In4SeS5 in Pmmn, #59, (111) facet by band alignment (HSE06, as a correction to r2SCAN+rVV10) (remark: about 0.6 eV more on a face of like energy; a learned potential puts a cut that couldn't be used 0.05 J/m² lower; the crystal distorts in a learned potential) → HSE06 valence band offset (hole barrier) from CdTe at the most stable surface 0.89 eV